DFT results

crystal & space group & functional & enthalpy of formation [eV per atom] \\
\hline
tetragonal TaTiN$_{2}$ & I4$_{1}$/amd & r2SCAN+rVV10 on rescaled r2SCAN geometries & -1.6 \\